formula	symmetry	method	effective mass of electrons [m0]
Cu2HgGeS2Te2	C2	DFT-HSE06	0.10
Sr2BiTaO6	Fm-3m, cubic	SCAN	0.59